First-principles data

Crystal, Space group, System, Theory, Calculated minimum direct energy gap [eV]
PbGeCO6, P2, at 5 GPa, DFT-HSE06, 2.491
Mg2SnGeO6, "R3, no. 146", shear strain of +6.75% between the [1-100] and [0001] directions, HSE06@PBE, 5.248
LiSi2N3, "Cmc21, no. 36", -, HSEsol, 6.958
SrPbTi2O6, "Pmm2, no. 25", at a pressure of 4 GPa, DFT-PBE, 2.242